Calculated properties

r2SCAN+rVV10//PBE0-D3(BJ) predicts that the gas-phase reaction Ru(dmbd)(CO)3 → Ru(CO)3 + dmbd (dmbd: 2,3-dimethylbutadiene) (remark: not checked against measurements) has a molar reaction enthalpy at 298 K of 286.6 kJ mol⁻¹.
DFT-HSE06 gives an oxygen vacancy (V(O)) in cubic yttrium sesquioxide (total spin moment of 0 μB in the 0 charge state and 1 μB in the -1 charge state) (remark: such energies were too low in their lab check) a vertical electron photoionization energy of the defect in charge state -1 of 1.08 eV.
transition-state theory on rev-vdW-DF2//r2SCAN+rVV10 gives the reaction SiH3(NiPr2) → SiH2(NiPr2)* + H* (SiH3(NiPr2) = (diisopropylamino)silane) at a full inhibitor layer of (dimethylamino)trimethylsilane (bound by SiMe3(NMe2) → SiC5H14N* + ½ H2; 2.0 per nm²) on pristine Mo(110) (10 Pa gas pressure, 1.54 nm² cell) (remark: not checked against measurements; an upper limit; its electronic state is in doubt; other bonds change too; the inhibitors move aside, over an unknown barrier; with estimated vibrations) a log10 of the site-normalized net reaction rate in s⁻¹ at 150 °C, with competing channels neglected of 4.3, a log10 of the site-normalized net reaction rate in s⁻¹ at 250 °C, with competing channels neglected of 4.3 and a log10 of the site-normalized net reaction rate in s⁻¹ at 350 °C, with competing channels neglected of 4.3.
r2SCAN+rVV10 gives an orthorhombic (Pca2_1) Hf₀.₅Zr₀.₅O₂(001) ferroelectric capacitor with W(110) electrodes at zero bias (single-domain cation-ordered film of 6 cation layers, sharp interfaces, bcc W electrodes strained to the film lattice, P relative to cubic fluorite) (remark: not checked against measurements; the film is so thin that its interfaces distort its middle) a film-center-to-bulk ratio of out-of-plane polarization of 108 %.